Computed values

At the DFT-r2SCAN level, Al at the fcc Cu Σ5 (310)[001] symmetric tilt GB (one solute per 0.81 nm² of boundary area) (remark: not checked against measurements) shows a free-surface segregation energy from a substitutional site in bulk Cu (negative if bound) (solute left where the cleavage finds it) of -0.04 eV.
According to DFT-r2SCAN, Sn at the coincidence interface of Cu(111) with N-terminated WC-type TaN(0001) (one solute atom per 0.66 nm², matched at 4:3 surface cells, rotated by 30°, TaN strained by -0.6% and -0.6%) (remark: not checked against measurements; an idealized interface, with no sites tried inside the TaN; may not be fully relaxed; the fracture surfaces are metastable) has a free-surface segregation energy from a substitutional site in bulk Cu (negative if bound) (solute on the TaN fracture surface) of -1.94 eV.
At the DFT-r2SCAN level, Zr at the Cu(111)/β-Si3N4(0001) coincidence interface (one solute per 0.50 nm² of interface, lattice-matched at 9:1 surface cells with a 0° twist, mismatch strain of -0.3% and -0.3% taken up by Si3N4) (remark: not checked against measurements; an idealized interface, with no sites tried inside the Si3N4; the conductor would break within itself first; the fracture surfaces are metastable) shows a free-surface segregation energy from a substitutional site in bulk Cu (negative if bound) (solute on the Cu fracture surface) of -0.53 eV.
At the DFT-r2SCAN level, titanium segregated at the Cu(001)∥TiN(001) coincidence interface (one solute per 0.83 nm² of interface, lattice-matched at 13:9 surface cells with a 33.7° twist, mismatch strain of 1.5% and 1.5% taken up by TiN) (remark: not checked against measurements; an idealized interface, with no sites tried inside the TiN) shows a free-surface segregation energy from a substitutional site in bulk Cu (negative if bound) (solute on the Cu fracture surface) of 0.12 eV.
According to DFT-r2SCAN, Ti at the coincidence boundary between Cu (111) and 3C-SiC (-1-1-1) terminated by C (one solute per 0.72 nm² of interface, lattice-matched at 13:9 surface cells with a 13.9° twist, mismatch strain of -1.4% and -1.4% taken up by SiC) (remark: not checked against measurements; an idealized interface, with no sites tried inside the SiC) has a free-surface segregation energy from a substitutional site in bulk Cu (negative if bound) (solute on the Cu fracture surface) of -0.19 eV.